Calculated properties

[r²SCAN+rVV10] magnesium thallium phosphide MgTl2P2 (P63/mmc, #194): DOS within ~0.2 eV of E_F = 0.155 states/eV per atom
[SCAN] lanthanum lithium aluminum germanide La2Li3AlGe4 (P-4m2, #115), using the La2Li3AlSn4 cell parameters: DOS within ~0.2 eV of E_F = 0.131 states/eV per atom
[PBEsol] titanium lead oxide Ti3PbO (Pm-3m, #221): DOS within ~0.2 eV of E_F = 1.210 states/eV per atom, degree of spin polarisation around E_F = -8.97 %, modulus of rigidity (Hill average) = 32.63 GPa, Hill Young's modulus E_H = 91.10 GPa, single-crystal elastic constant C11 = 177.5 GPa, single-crystal elastic constant C12 = 130.4 GPa
[MS-B86bl] Ag-Cu compound AgCu3 (Pmmn, #59), using the AgAl3 cell parameters: DOS within ~0.2 eV of E_F = 0.358 states/eV per atom
[optPBE-vdW] Zr2Ir3CuSi4 (P-4m2), +3% biaxial strain in the (001) plane, other dimensions held: DOS within ~0.2 eV of E_F = 0.510 states/eV per atom, E_strained − E_unstrained = 29.54 meV per atom, average in-plane stress (σ_xx + σ_yy)/2 (tensile > 0) = 9.300 GPa
[r2SCAN] Sr2Os4GeP3 (Amm2, #38), external pressure of 6 GPa: DOS within ~0.2 eV of E_F = 0.343 states/eV per atom
[PBEsol] scandium platinum antimonide ScPt5Sb (P4/mmm, #123): DOS within ~0.2 eV of E_F = 0.165 states/eV per atom
[r2SCAN] ruthenium iron zinc carbide RuFe2ZnC (P4/mmm, #123), external pressure of 15 GPa: DOS within ~0.2 eV of E_F = 0.540 states/eV per atom, degree of spin polarisation around E_F = -59.13 %, maximum spin magnetic moment on a single atom = 2.235 μB
[HSE06] yttrium nickel aluminum silicide Y2Ni4AlSi3 (P-4m2, #115): DOS within ~0.2 eV of E_F = 0.358 states/eV per atom
[optB86b-vdW] Pu-Os-Sn compound PuOs2Sn2 (I4/mmm, #139): DOS within ~0.2 eV of E_F = 1.984 states/eV per atom, degree of spin polarisation around E_F = 63.73 %, maximum spin magnetic moment on a single atom = 5.235 μB
[r²SCAN+rVV10] Co-Ni-Sn compound CoNi3Sn2 (P-3m1, #164), -3.6% biaxial strain parallel to (0001), zero out-of-plane strain: DOS within ~0.2 eV of E_F = 0.600 states/eV per atom
[AM05] Mo-Ni-Cu-Al compound Mo2NiCuAl4 (Amm2, #38): DOS within ~0.2 eV of E_F = 0.616 states/eV per atom
[r2SCAN] La-Au compound LaAu (P63/mmc, #194), using the LaPt cell parameters: DOS within ~0.2 eV of E_F = 1.206 states/eV per atom, Fermi velocity averaged over the Fermi surface = 3.145 10⁵ m/s
[PBEsol+SOC] Ta-Co compound TaCo (Pm-3m, #221) (remark: not the ground state): DOS within ~0.2 eV of E_F = 1.039 states/eV per atom, maximum spin magnetic moment on a single atom = 1.380 μB, largest orbital moment magnitude on any atom = 0.111 μB
[AM05] Ti-Cu-Ni-Ga compound TiCuNiGa (F-43m, #216): DOS within ~0.2 eV of E_F = 0.456 states/eV per atom, Fermi velocity averaged over the Fermi surface = 3.249 10⁵ m/s
[optB86b-vdW] SnSi2 (I4/mmm): DOS within ~0.2 eV of E_F = 0.474 states/eV per atom, Fermi velocity averaged over the Fermi surface = 11.87 10⁵ m/s, relative energy vs. the C2/m polymorph = 58.39 meV per atom